DFT results

## tetragonal cesium monosilicide (I4$_{1}$/acd)
r²SCAN+rVV10 results
enthalpy of formation: -0.19 eV per atom

## KTi8O8N4 (P-3m1, No. 164)
r2SCAN results
net magnetization: 0.00 μB per atom